Computed values

## NdNiSb2 (P4/nmm)
r2SCAN results
ρ$_{calc}$: 7.85 g cm⁻³
E$_{compound}$ − E$_{competing}$ phases: 45 meV/atom
DOS at the Fermi level: 0.59 per eV per atom

## hexagonal Sc$_3$PtGa$_3$Ge$_2$ (P$\bar{6}$2m)
r2SCAN results
ρ$_{calc}$: 7.24 g cm⁻³
E$_{compound}$ − E$_{competing}$ phases: 0 meV/atom
atomization energy per atom: 4.62 eV atom⁻¹
DOS at the Fermi level: 0.51 per eV per atom